DFT results

amorphous SiO2 with 4.1 OH per nm², reaction O-H* + MoCl5 → O-MoCl4* + HCl at a full inhibitor layer of pivalic acid (bound by tBuCOOH + OH* → C5H9O2* + H2O; 2.8 per nm²), 1.45 nm² cell, gas at 10 Pa
functional: transition-state theory on optB88-vdW//r²SCAN+rVV10
remark: not checked against measurements; one patch of a glass that a learned potential made; the slab has a lower form; with estimated vibrations
log₁₀ of the net reaction rate per surface site (s⁻¹) at 250 °C, side reactions ignored: -8.1
log₁₀ of the net reaction rate per surface site (s⁻¹) at 400 °C, side reactions ignored: -6.5
log₁₀ of the net reaction rate per surface site (s⁻¹) at 550 °C, side reactions ignored: -5.4